## InCu₂LaO₄ (space group #164), (0001) biaxial strain, ε = -3%
r²SCAN+rVV10 results
theoretical smallest direct gap: 1.239 eV

## Mg2Pb2SnS5 (space group R3m), +1.2% uniaxial strain along [0001]
r²SCAN+rVV10+SOC results
theoretical smallest direct gap: 0.892 eV